First-principles data

1. monoclinic HfO2 (P21/c), N on O's site next to S on O's site, charge 0, spin 1/2, on the O site with 4 Hf at a mean 2.20 Å and the O site with 3 Hf at a mean 2.08 Å, about C1 symmetry, nucleus: Hf with 6 O at 2.04 to 2.25 Å and 1 N at 2.33 Å, 2.33 Å from the atom with the most spin: DFT-HSE06 (remark: this charge is never the stable one; the isotropic part lacks core polarization) smallest-magnitude principal value of the ¹⁷⁷Hf hyperfine tensor 44.1 MHz, intermediate-magnitude principal value of the ¹⁷⁷Hf hyperfine tensor 44.7 MHz, hafnium-177 hyperfine interaction tensor eigenvalue farthest from zero 68.5 MHz